First-principles data

Li7TaO6 in R3, -2.4% strain applied along the [0001] axis; HSE06; computed E_g^dir 6.342 eV
DyMn2GeSi in I4mm; PBEsol; net spin moment 1.68 Bohr magnetons per atom
Ag3Cd in Pm-3m; MS2; computed band gap 0.00 eV
TiSn2Se6 in P-31m; HSE06+D3(BJ); bulk modulus K 41 GPa
NaIrSe2 in P-3m1; HSE06; computed band gap 1.80 eV
YNbSe4 in C2/c, (010) biaxial strain, ε = -2%; r2SCAN; V/N 24.4 A^3/atom
NaLiHgF6 in P312; TPSS (remark: doubtful: it includes the strain energy of another functional's geometry); ΔE_f -1.70 eV atom⁻¹
RuPt2Al4 in R-3m, uniaxial strain ∥ [0001]: +2%, transverse dimensions constant; PET-OMAD-S (machine-learned potential) (remark: without LO-TO splitting); highest optical phonon frequency at Γ 337 cm-1